{"compound": "SnCs2GeCl2Br4", "space_group": "Cm", "system": "(2,2) superlattice", "method": "PBEsol", "remark": "doubtful: differences from other cells or methods may come from unequal k-meshes, smearings or other settings", "average volume per atom [A^3/atom]": 35.5}
{"compound": "ordered Ba0.5Sr0.5Ni3", "space_group": "R-3m", "system": "(1,1) superlattice", "method": "r2SCAN", "remark": "doubtful", "density of states within about 0.4 eV of the Fermi energy [states/eV per atom]": 1.115}
{"compound": "AgCuY2O4", "space_group": "P-6m2", "system": "(1,1) superlattice", "method": "BEEF-vdW", "heat of formation [eV/atom]": -2.43}
{"compound": "TaNi3AlGa", "space_group": "Pmmm", "system": "1 + 1 superlattice", "method": "PBEsol", "density of states within about 0.4 eV of the Fermi energy [states/eV per atom]": 0.666}
{"compound": "BiNi3", "space_group": "Pm-3m", "method": "PET-OMat-S (machine-learned potential)", "heat of formation [eV/atom]": 0.17}
{"compound": "Mg4RhNi2Ag", "space_group": "R-3m", "method": "PET-OMat-S (machine-learned potential)", "heat of formation [eV/atom]": -0.24}
{"compound": "GaAlFe2Cr4", "space_group": "Pmmm", "system": "(1,1) superlattice", "method": "vdW-DF-C09", "density of states within about 0.4 eV of the Fermi energy [states/eV per atom]": 0.822}
{"compound": "ReAuGa2", "space_group": "Pmma", "method": "r2SCAN", "remark": "doubtful: it relaxed to a cell whose proportions differ from the given one's by over 8%", "calculated E_g [eV]": 0.00}